Task: estimate the DFT-r2SCAN result for TiRhPdAu in Pmmm, no. 47 (remark: metallic, and in good metals electrons carry most of the heat).
Answer: B/G ratio 2.13, longitudinal speed of sound 5.22 km s⁻¹, S-wave velocity V$_{S}$ 2.80 km s⁻¹, average acoustic velocity 3.13 km s⁻¹, Θ$_{D}$ 377 K and minimum lattice thermal conductivity 0.99 W/mK

Q: What does DFT-r2SCAN give for Mg$_{2}$Ga$_{4}$Al in I4/mmm, no. 139?
A: The unscreened Drude plasma energy is 5.05 eV, the lowest principal unscreened plasma frequency is 3.97 eV, the lowest plasmon excitation energy is 13.72 eV, the solar absorptance of an opaque sample is 32 %, the visible transmittance T$_{vis}$ at a film thickness of 10 nm is 9 % and the energy width ΔE of the hyperbolic window is 0.00 eV.

Q: What does DFT-r2SCAN give for La$_{6}$CoRh$_{2}$ in P2$_{1}$/c, no. 14?
A: The number of electrons in occupied 4d states per Rh atom is 8.3 and the band center ε_4d − E$_{F}$ of occupied Rh states is -2.57 eV.

Task: estimate the DFT-r2SCAN result for KNa$_{2}$AsO$_{4}$ in I$\bar{4}$2m, no. 121.
Answer: energy offset between the first and second valence bands 0.00 eV

Task: estimate the DFT-r2SCAN result for Au$_{14}$InSb in Amm2, no. 38.
Answer: number of electrons in occupied 5s states per Sb atom 1.8, band center ε_5s − E$_{F}$ of occupied Sb states -9.40 eV, number of electrons in occupied 5p states per Sb atom 3.4 and band center ε_5p − E$_{F}$ of occupied Sb states -4.46 eV

Q: What does r2SCAN+rVV10 give for KLiSnS$_{2}$ in C2/m, no. 12?
A: The effective electron mass in the b direction is 0.20 m_e, the m$_{e}$* at 3° from [10$\bar{1}$] is 0.48 m_e and the conduction-band effective mass at 24° from the normal to the (001) plane is 0.65 m_e.

Q: What does r2SCAN+rVV10 give for BaLaCuS$_{3}$ in Pnma, no. 62?
A: The average partial charge on barium by Bader partitioning is 1.48 e, the average partial charge on lanthanum by Bader partitioning is 1.88 e, the average partial charge on copper by Bader partitioning is 0.42 e and the average partial charge on sulfur by Bader partitioning is -1.26 e.

Experiment gives Ca2Nb2O7 (phase not stated) a density of 4.496 g/cm³ (from XRD lattice parameters).
Q: What does DFT-r2SCAN give for Ca$_{2}$Nb$_{2}$O$_{7}$ in P$\bar{1}$, no. 2?
A: The ΔE$_{hull}$ is 62 meV/atom, the cohesive energy per atom is 6.49 eV/atom and the ρ$_{calc}$ is 3.86 g/cm³.

Task: estimate the DFT-r2SCAN result for AgCuGa2Se4 in I-4.
Answer: number of electrons in occupied 4p states per Ga atom 1.7, number of electrons in occupied 4p states per Se atom 4.6 and band center ε_4p − E$_{VBM}$ of occupied Se states -3.47 eV

Task: estimate the r2SCAN+U result for LiCaMnF6 in C2/c.
Answer: valence-band effective DOS at 300 K 4.5e+20 cm⁻³, ΔE to next VB (same spin) 0.00 eV and absolute VBM↑–VBM↓ separation 2.43 eV

Q: What does r2SCAN+U give for Li$_{5}$NiF$_{8}$ in Cmmm, no. 65?
A: The principal EFG component V$_{zz}$ at the Ni site is -12.6 ×10²¹ V/m², the Ni quadrupolar asymmetry parameter η$_{Q}$ is 0.02, the unsigned quadrupole coupling constant (QCC) of Ni is 49.3 MHz and the highest NQR transition frequency for Ni is 24.7 MHz.

Q: What does DFT-r2SCAN give for TiTa$_{2}$Nb$_{3}$ in C2/m, no. 12?
A: The ΔE$_{f}$ is 0.02 eV/atom.